Computed values

Q: What does HSE06 hybrid DFT give for Na2CaUO4 (space group P2/m)?
A: The sizes of the largest moments within atomic spheres (U) is 1.62 μB.

Q: What does r2SCAN+rVV10 give for C14H11BrClNO (space group P-1)?
A: The electron density of states mass is 6.4 m_e, the effective density of conduction states at 300 K is 4e+20 per cm³, the distance to the next conduction band is 0.19 eV, the hole mass is 2.5 m_e, the hole density of states mass is 7.3 m_e and the effective density of valence states at 300 K is 5e+20 per cm³.

Q: What does HSE06 hybrid DFT give for 27R-SiC (space group R3m)?
A: The theoretical band gap is 2.9 eV.
Experimentally, SiC (phase not stated) has a band gap of 3.26 eV.

Q: What does r2SCAN+rVV10 give for C6H12O4S (space group P21)?
A: The shear modulus is 11.3 GPa, the Young's modulus is 28.8 GPa, the Poisson ratio is 0.28, the density is 1.67 g/cm³, the hydrostatic bulk modulus is 20.1 GPa and the universal anisotropy index is 1.1.

Task: estimate the r2SCAN meta-GGA result for Sr2Cu2In (space group Cmmm).
Answer: wavelength (dip in reflectance) 460 nm and reflectance (dip in reflectance) 42 %

Q: What does r2SCAN meta-GGA give for SrPdSn2Si (space group I4mm)?
A: The absorption of a small sphere in water (400 to 700 nm) is 12 μm²/μm³ and the absorption of a small sphere in water (700 to 1350 nm) is 6.3 μm²/μm³.

Task: estimate the r2SCAN+U result for Co3Ti3Te2O16 (space group Cm).
Answer: energy above hull 124 meV/atom, density 4.95 g/cm³ and formation energy with spin-orbit coupling -1.864 eV/atom

Q: What does r2SCAN + SOC give for RbAlP2Se7 (space group C2)?
A: The valence spin splitting is 5 meV, the valence spin splitting coefficient α is 0.21 eV Å, the conduction spin splitting is 14 meV and the conduction spin splitting coefficient α is 0.32 eV Å.

Q: What does r2SCAN meta-GGA give for YHf4Ir5 (space group P4/mmm)?
A: The interband ε2 (3 eV) is 11 and the interband ε2 (5 eV) is 15.

Q: What does r2SCAN meta-GGA give for Ti2MnFe3 (space group P63/mmc)?
A: The mean interband ε2 from 800 to 2500 nm is 47.

Task: estimate the r2SCAN meta-GGA result for NbCo2Cu (space group P4/mmm).
Answer: formation energy 0.0 eV/atom

Task: estimate the r2SCAN+U result for Li2GaVO4 (space group P-1).
Answer: electron mass (at 3° from [011]) 3.0 m_e, electron mass (at 20° from [1−11]) 4.9 m_e and electron mass (at 19° from the normal to the bc plane) 9.9 m_e